{"formula": "Zr2Sc3N4", "sg": "R-3m", "xc": "r2SCAN", "nearest neighbours (Sc–N) [Å]": 2.21, "nearest neighbours (Zr–N) [Å]": 2.29}
{"formula": "Al4CuNi3", "sg": "P4/mmm", "xc": "r2SCAN", "nearest neighbours (Ni–Al) [Å]": 2.46, "nearest neighbours (Cu–Al) [Å]": 2.56}
{"formula": "BiYO4", "sg": "I41/a", "xc": "r2SCAN", "nearest neighbours (Bi–O) [Å]": 2.03, "nearest neighbours (Y–O) [Å]": 2.32}
{"formula": "C6H8FeKN3O10", "sg": "P2/c", "xc": "r2SCAN+U+rVV10", "nearest neighbours (O–H) [Å]": 0.97, "nearest neighbours (C–O) [Å]": 1.24, "nearest neighbours (C–N) [Å]": 1.32, "nearest neighbours (Fe–N) [Å]": 2.09, "nearest neighbours (K–O) [Å]": 2.71}
{"formula": "Ca8As5Se", "sg": "I-4", "xc": "r2SCAN+rVV10", "nearest neighbours (Ca–As) [Å]": 2.93, "nearest neighbours (Ca–Se) [Å]": 2.96}
{"formula": "K2Mn2Br7", "sg": "P-1", "xc": "r2SCAN+U+rVV10", "nearest neighbours (Mn–Br) [Å]": 2.47, "nearest neighbours (K–Br) [Å]": 3.19}
{"formula": "PaS3", "sg": "P21/m", "xc": "r2SCAN+rVV10", "nearest neighbours (S–S) [Å]": 2.09, "nearest neighbours (Pa–S) [Å]": 2.63}
{"formula": "La2NiRh", "sg": "P21/m", "xc": "r2SCAN", "nearest neighbours (Ni–Rh) [Å]": 2.79, "nearest neighbours (La–Rh) [Å]": 2.91}